[hybrid DFT (HSE06)] nitrogen vacancy (V_N) in the vicinity of the Al₂O₃/Al₀.₂₅Ga₀.₇₅N(0001) interface, d = 1.5 Å into Al₀.₂₅Ga₀.₇₅N, interface 1: Ga-polar Al₀.₂₅Ga₀.₇₅N(0001)/Al₂O₃ (remark: one site in one model; one charge is only metastable; the defect moves or rebonds away from this site; this method missed its lab check): +1/0 CTL relative to the Al₀.₂₅Ga₀.₇₅N VBM = 4.17 eV, +1/-1 CTL relative to the Al₀.₂₅Ga₀.₇₅N VBM = 3.75 eV